DFT results

Within rev-vdW-DF2//r2SCAN+rVV10, the etch step (*O)SiF3 + H2O(g) → *OH + SiF3(OH)(g) (H2O breaking the last Si-O back bond; once the site has reacted with 2 HF) on α-quartz SiO2(10-10) with 7.6 vicinal silanols per nm² (1.31 nm² cell) (remark: not checked against measurements) is found to have an adsorption energy before reaction (negative if bound) of -0.69 eV, a reaction energy (from the separated reactants to the separated products) of 0.04 eV, a reaction energy (from the separated reactants to the separated products, at the best site found) of 0.00 eV, a reaction energy (from the separated reactants to the adsorbed products, before desorption) of -0.67 eV and a desorption energy of the gaseous product of 0.72 eV.